First-principles data

1. amorphous SiO2 with 4.1 OH per nm², reaction [C2H3O2]* + HfCp(OMe)3 → OMe* + [C2H3O2]Hf(C5H5)(OMe)2 (HfCp(OMe)3 = (cyclopentadienyl)trimethoxohafnium) at a full inhibitor layer of acetic acid (bound by AcOH + OH* → C2H3O2* + H2O; 3.4 per nm²), 1.45 nm² cell, gas at 10 Pa: transition-state theory on r2SCAN+rVV10 (remark: not checked against measurements; one patch of a glass that a learned potential made; the slab has a lower form; with estimated vibrations) log10 of the prefactor of the reaction from the adsorbed state in s⁻¹ (250 °C) 14.1, log10 of the rate constant of the reaction from the adsorbed state in s⁻¹ (250 °C) 6.1
2. aqueous-phase [FeF2(OH)(H2O)3], distorted octahedral, sextet: B3LYP-D4/C-PCM with no outer waters shortest bond length from Fe to F 1.878 Å, longest bond length from Fe to F 1.889 Å, bond length from Fe to hydroxide 1.885 Å, shortest bond length from Fe to water 2.203 Å, longest bond length from Fe to water 2.225 Å
3. pair of neutral Ba and Re atoms in vacuum, lowest electronic state found, relative to the separated-atom limit: scalar-relativistic Hartree-Fock (remark: not checked against measurements; lacks spin-orbit coupling, which matters here) interaction energy (2 Å apart) 6.298 eV, interaction energy (2.2 Å apart) 3.712 eV, interaction energy (2.4 Å apart) 2.497 eV
4. gaseous Si3H8, name: trisilane: binary-encounter-Bethe (BEB) theory on Hartree-Fock orbitals with an ωB97M-V threshold (remark: not checked against measurements) total electron-impact ionization cross section at 10 eV 0.00447 Å², total electron-impact ionization cross section at 12 eV 0.469 Å², total electron-impact ionization cross section at 15 eV 2.23 Å², total electron-impact ionization cross section at 20 eV 5.63 Å², total electron-impact ionization cross section at 30 eV 10.1 Å², total electron-impact ionization cross section at 50 eV 12.8 Å²
5. first transition state in the aqueous cleavage of the Si-O bond of Si(NH2)(OH)2-OSiH3 (a cluster model of silicon oxynitride) by HF, 3 further explicit waters, etchant at 1 mol/L, associative path; at this point: Si-F forms: ωB97M-V/SMD//B3LYP-D4 Si-O Wiberg bond order (bond to the leaving group) 0.74, intrinsic atomic orbital charge on the central Si 1.91 e, intrinsic atomic orbital charge on the leaving O -1.02 e, Si-F Wiberg bond order (forming bond) 0.13
6. B4ReY [#55], r2SCAN-optimized geometry with lattice parameters c < a < b: LAK + Boltzmann transport with a constant mean free path (remark: not checked against measurements) transverse orbital magnetoresistance Δρ/ρ (averaged over three axes, with field times mean free path at 100 T nm) 2.5 %, transverse orbital magnetoresistance Δρ/ρ (averaged over three axes, with field times mean free path at 1000 T nm) 62 %, longitudinal orbital magnetoresistance Δρ/ρ (averaged over three axes, with field times mean free path at 100 T nm) 0.85 %, longitudinal orbital magnetoresistance Δρ/ρ (averaged over three axes, with field times mean free path at 1000 T nm) 16 %
7. gas-phase EI fragmentation pathway SnF(NH2)3 + e⁻ → Sn(NH2)3 + F⁺ + 2e⁻: CCSD(T)//ωB97X-D3(BJ) (remark: not checked against measurements) thermochemical threshold energy at 0 K 22.43 eV
8. tetragonal zirconia, chromium interstitial: DD-RSH-CAM (remark: a lower state may be missing; less sure for a partly filled d or f shell; this method missed its lab check) transition level above valence band (+1/0) 5.88 eV, transition level below conduction band (+1/0) 0.79 eV
9. gas-phase dissociative electron attachment e⁻ + SnMe3(CF3) → SnMe3⁻ + CF3: B2GP-PLYP-D3(BJ)//ωB97X-D3(BJ) (remark: not checked against measurements) thermochemical threshold energy at 0 K 1.44 eV
10. dissociation of adsorbed Ta(HBr)(NH2)Br2 to adsorbed Ta(NH2)Br2 and HBr on N-terminated ε-TaN(10-11): r2SCAN+rVV10//rev-vdW-DF2 (remark: this method puts whole depositions too far uphill) reaction energy (each species adsorbed separately) -0.58 eV
11. amorphous In-Ga-Zn oxide (In:Ga:Zn = 5:1:3), Zn atom (bonded to 3 O; to 4 O without the defect; 3.40 Å from the defect) at interstitial H (charge -1; as a hydroxyl; nearest metals In at 2.5 Å, In at 2.6 Å, In at 2.6 Å, In at 2.7 Å and Zn at 3.4 Å): DFT-r2SCAN (remark: not checked against measurements; a learned potential made the glass; it may ionize in a larger cell; metals trap two of the electrons, and in HSE06 such forms are almost never as stable as charge +1; includes a lasting rearrangement of the glass; without the cell's charged background, about 0.2 eV higher per unit of positive charge; with the core hole its sign may differ) initial-state Zn 1s binding-energy shift (relative to its element's mean in the defect-free film) 0.81 eV, initial-state Zn 1s binding-energy shift (relative to the same atom without the defect) 0.62 eV
12. Si-N bond breaking by aqueous NH4⁺/HF2⁻ etchant in the Si nitride model cluster Si(NH2)3-NH2, reactants plus 3 explicit H2O, preformed etchant complex conc. 1 M, associative mechanism: LC-ωPBE-D3(BJ)/SMD//B3LYP-D4 (remark: this method missed its lab check) Gibbs energy of the product complex relative to the separated reactants (25 °C) -84.4 kJ/mol